Computed values

DFT (PBEsol) gives rhombohedral Bi1 Sc1 Sn1 Te4 (space group No. 160) a hole mass (harmonic mean over directions) of 0.322 m_e.

DFT (PBE) gives hexagonal Lu1 O4 P1 (space group No. 180) a calculated band gap of 5.4 eV. Experiment gives Lu1 O4 P1 (I41/amd) a band gap of 8.27 eV (approximate).

DFT (PBEsol) predicts that tetragonal Al1 Ga1 Mn2 Pb2 (space group No. 99) has a calculated band gap of 0.0 eV.

DFT (PBE) gives InTe-I (shear strain of +4.5% between the [001] and [100] directions) an energy relative to the unstrained cell of 2.449 meV/atom and a shear stress of 0.521 GPa.

DFT (PBEsol) gives orthorhombic Ge1 O4 Si1 (space group No. 65) (-2% biaxial strain parallel to (100)) an energy relative to the unstrained cell of 16.25 meV/atom and a mean in-plane stress, positive in tension of -15.16 GPa.

rev-vdW-DF2 predicts that MnPS3 (space group C2/m) has a mean electron effective mass of 1.84 electron masses.

CHGNet 0.3.0 (machine-learned potential) gives tetragonal Ag1 Hf2 (space group No. 139) (+3% biaxial strain parallel to (001)) (remark: doubtful: it relaxed to a cell whose proportions differ from the given one's by over 8%) a lowest optical phonon at the zone centre (negative if imaginary) of 68.48 cm⁻¹.

DFT (PBEsol) gives cassiterite (SnO2) (shear strain of +2.25% between the [100] and [001] directions) a mean electron effective mass of 0.18 electron masses. In experiments on unstrained SnO2 (P42/mnm), the electron mass is 0.3 m_e (density-of-states).

GFN1-xTB (tight binding) predicts that trigonal As1 Ga3 P2 (space group No. 156) (+0.75% [0001] uniaxial strain) has a volume of 23 Å³ per atom.

DFT (PBEsol) gives rock-salt CsBr (space group Fm-3m) a lattice constant a of 7.202 Å, a density of 3.784 g/cm³ and a mean distance to the nearest neighbour of 3.601 Å. When it is measured, a = 7.23 Å (β, rock-salt). When CsBr (Pm-3m) is measured, the density is 4.44 g/cm³ (Tl-activated scintillator).

DFT (PBEsol) gives tetragonal K1 O6 Sc1 Ti2 (space group No. 121) (pressure: 12 GPa) a change in volume of -5.442 %.

DFT (PBE) gives tetragonal Ba1 Mn1 Sb2 (space group No. 139) (+1.5% axial strain along [110] at fixed cross-section) a net magnetic moment of 0.0 μB per atom.